formula & symmetry & method & lowest optical vibration [cm⁻¹] & highest vibration at Γ, with the longitudinal shift [cm⁻¹] & total width of the hyperbolic ranges [cm⁻¹] \\
\hline
monoclinic BaB$_{2}$O$_{4}$ & C2, No. 5 & r²SCAN+rVV10 & 80 & 1565 & 544 \\